First-principles data

| formula | method | remark | result |
|---|---|---|---|
| Pm-3m TiRu(100) on I41/amd Mo2N(001) | r2SCAN+rVV10 | - | interfacial work of separation 5.54 J/m^2; shortest nearest-neighbour distance across the interface 2.04 angstrom; ΔΦ (TiRu relative to Mo$_2$N) 0.427 eV |
| orthorhombic Ag$_2$SeO$_4$ (111)/cubic BaSnO$_3$ (100) stack, fit 2 | r2SCAN+rVV10 | - | interfacial work of separation 1.15 J/m^2; shortest nearest-neighbour distance across the interface 2.13 angstrom; interface dipole 0.266 eV |
| Pm-3m TbHg(100) on Fd-3m Bi2Ru2O7(100), fit 2 | r2SCAN+rVV10 | - | interfacial work of separation 6.32 J/m^2; shortest nearest-neighbour distance across the interface 2.15 angstrom; ΔΦ (TbHg relative to Bi$_2$Ru$_2$O$_7$) -1.60 eV |
| C49 ZrSi$_2$ (010)/cubic CsPbBr$_3$ (100) stack | r2SCAN+rVV10 | this method failed a lab check: work of separation | interfacial work of separation 1.48 J/m^2 |
| tetragonal Hf$_3$Te$_2$ (001)/cubic AcH$_2$ (111) stack | r2SCAN+rVV10 | - | interfacial work of separation 0.993 J/m^2; shortest nearest-neighbour distance across the interface 3.03 angstrom; ΔΦ (Hf$_3$Te$_2$ relative to AcH$_2$) 1.75 eV |
| R-3m Ba3P2O8(01-15) on I-42d CuInSe2(103) | r2SCAN+rVV10 | - | interfacial work of separation 0.947 J/m^2; shortest nearest-neighbour distance across the interface 2.21 angstrom; interface dipole -1.62 eV |
| hexagonal CdSe (0001)A/rhombohedral Bi$_2$Te$_2$Se (0001) stack | r2SCAN+rVV10 | - | interfacial work of separation 0.142 J/m^2; shortest nearest-neighbour distance across the interface 2.58 angstrom; interface dipole 0.0684 eV |
| Fm-3m K2PtCl6(111) on Fm-3m Tl2PtCl6(111) | r2SCAN+rVV10 | - | interfacial work of separation 0.368 J/m^2; shortest nearest-neighbour distance across the interface 3.42 angstrom; interface dipole -0.294 eV |
| I4/m Zr5Te4(110) on Pm-3m NbIr3(100) | r2SCAN+rVV10 | - | interfacial work of separation 2.69 J/m^2; shortest nearest-neighbour distance across the interface 2.56 angstrom; ΔΦ (Zr$_5$Te$_4$ relative to NbIr$_3$) -1.37 eV |
| hexagonal WSe$_2$ (0001)/hexagonal MoSe$_2$ (0001) stack | r2SCAN+rVV10 | - | interfacial work of separation 0.391 J/m^2; shortest nearest-neighbour distance across the interface 3.75 angstrom; interface dipole -0.0953 eV |
| TiO$_2$ (101) [I4$_1$/amd]/β-K$_2$SO$_4$ (010) stack | r2SCAN+rVV10 | - | interfacial work of separation 0.730 J/m^2; shortest nearest-neighbour distance across the interface 2.09 angstrom; interface dipole 1.29 eV |
| tetragonal Sr$_2$ZnN$_2$ (001)/tetragonal SnO (001) stack | r2SCAN+rVV10 | - | interfacial work of separation 0.492 J/m^2; shortest nearest-neighbour distance across the interface 3.63 angstrom; interface dipole -2.25 eV |